[GGA-PBEsol] GaAlO3 (space group #8): average Ga-site bond length (first coordination sphere) = 2.024 Å
[PBE+D3(BJ)] GaB5N5P (space group #8): average Ga-site bond length (first coordination sphere) = 1.921 Å
[r²SCAN+rVV10] Ga4S3Te3 (space group C2/m): average Ga-site bond length (first coordination sphere) = 2.594 Å
[rev-vdW-DF2] GaI (space group C2/m): average Ga-site bond length (first coordination sphere) = 3.060 Å
[PBE+D3(BJ)] GaB5N3Sb3 (space group C2): average Ga-site bond length (first coordination sphere) = 2.018 Å
[GGA-PBEsol] Ga6PAs3Sb2 (space group #8): average Ga-site bond length (first coordination sphere) = 2.791 Å
[PBE+D3(BJ)] GaVAs2I2 (space group Cm): average Ga-site bond length (first coordination sphere) = 2.476 Å
[rev-vdW-DF2] Ga2Ge2Se2S3 (space group #156) (remark: doubtful: the result may have an error that comes from the set-up or the analysis): average Ga-site bond length (first coordination sphere) = 2.549 Å
[GGA-PBEsol] ScGaO3 (space group #8): average Ga-site bond length (first coordination sphere) = 1.975 Å
[GGA-PBE] CuPt-type CuGaS2 (remark: doubtful): average Ga-site bond length (first coordination sphere) = 2.244 Å
[GGA-PBEsol] FeGa13 (space group #12): average Ga-site bond length (first coordination sphere) = 2.933 Å